| crystal | symmetry | method | bulk modulus B0 [GPa] |
|---|---|---|---|
| triclinic Bi2La4O9 | P1, triclinic | r2SCAN meta-GGA | 57 |